SrPd12 (I4/mmm) by r2SCAN => ΔH_f -0.13 eV/atom